Simulation summary

Cu [Fm-3m], H_i–P_Cu defect pair, 108-site supercell, 2.39 Å apart, sharing no host neighbours, H beside 5 Cu; DFT-r2SCAN; change in the relaxation volume on pairing 1.6 Å³; largest displacement of a host atom 0.13 Å; Bader charge of H -0.27 e; shortest H-Cu distance 1.62 Å; Bader charge of P -0.52 e; shortest P-Cu distance 2.38 Å
Al [Fm-3m], Ta-O pair (Ta on Al's site and interstitial O), 108-site supercell, 3.49 Å apart, sharing 2 host neighbours, O beside 4 Al; DFT-r2SCAN; change in the relaxation volume on pairing 0.9 Å³; largest displacement of a host atom 0.21 Å; Bader charge of Ta -1.01 e; shortest Ta-Al distance 2.78 Å; displacement of Ta off the lattice site 0.07 Å; Bader charge of O -1.86 e
Mo [Im-3m], complex of substitutional Al_Mo with off-centre F_Mo, 108-site supercell, 3.33 Å apart, on lattice sites 2.73 Å apart, sharing 1 host neighbour, F beside 5 Mo; DFT-r2SCAN; change in the relaxation volume on pairing 0.3 Å³; largest displacement of a host atom 0.09 Å; Bader charge of Al 0.94 e; shortest Al-Mo distance 2.73 Å; displacement of Al off the lattice site 0.12 Å; Bader charge of F -0.80 e
Rh [Fm-3m], Al_Rh–Al_Rh defect pair, 108-site supercell, 3.80 Å apart, on lattice sites 3.81 Å apart, sharing 4 host neighbours; DFT-r2SCAN; change in the relaxation volume on pairing 0.0 Å³; largest displacement of a host atom 0.02 Å; Bader charge of Al 2.06 e; shortest Al-Rh distance 2.68 Å; displacement of Al off the lattice site 0.00 Å
Ru [P6_3/mmc], Al_Ru–Al_Ru defect pair, 96-site supercell, 4.36 Å apart, on lattice sites 4.27 Å apart, sharing 3 host neighbours; DFT-r2SCAN; change in the relaxation volume on pairing 0.1 Å³; largest displacement of a host atom 0.03 Å; Bader charge of Al 1.99 e; shortest Al-Ru distance 2.64 Å; displacement of Al off the lattice site 0.05 Å
Ir [Fm-3m], C_i–C_i defect pair, 108-site supercell, 4.11 Å apart, sharing 1 host neighbour, each C beside 6 Ir; DFT-r2SCAN; change in the relaxation volume on pairing 0.6 Å³; largest displacement of a host atom 0.16 Å; Bader charge of C -0.62 e; shortest C-Ir distance 1.96 Å
CuAl2 [I4/mcm], Ti_Al–Ti_Al defect pair, θ phase structure, 96-site supercell, 5.04 Å apart, on lattice sites 4.74 Å apart, sharing 1 host neighbour; DFT-r2SCAN; change in the relaxation volume on pairing 0.1 Å³; largest displacement of a host atom 0.21 Å; Bader charge of Ti 1.12 e; shortest Ti-Cu distance 2.66 Å; displacement of Ti off the lattice site 0.22 Å